Computed values

amorphous InGaZnO4 with 6.9 OH groups/nm², surface O atom (bonded to H and In, and to Ga of the adsorbate; donating an H bond to O; 2.0 Å below the adsorbate-free surface's top heavy atom) beside the adsorbed product of the step O-H* + O-GaEt2* → (O)2GaEt* + C2H6 (earlier: GaEt3 binds at O-H and loses Et as C2H6), adsorption density 0.86 nm⁻² | PBEsol ΔSCF on r²SCAN+rVV10 geometries (remark: its lab check passed, but had no case like this; one small patch, and a learned potential made the glass; the surface is metastable, as it has a lower form; the product may have lower forms) | E_B(O 1s) (adsorbate-free surface E_vac = 0, calibrated to one experimental line) 536.08 eV | O 1s core-level shift with respect to the substrate line 1.44 eV
a-Si2N2O whose surface holds 1.7 NH2, 3.4 OH and 3.4 NH per nm², O atom (bonded to C and Hf; accepting an H bond from N; one of 4 alike) of intact adsorbed Hf(OMe)4, adsorption density 0.85 nm⁻² | PBEsol ΔSCF on r²SCAN+rVV10 geometries (remark: its lab check passed, but had no case like this; one small patch, and a learned potential made the glass; the surface is metastable, as it has a lower form) | E_B(O 1s) (adsorbate-free surface E_vac = 0, calibrated to one experimental line) 536.34 eV | O 1s core-level shift with respect to the substrate line -0.01 eV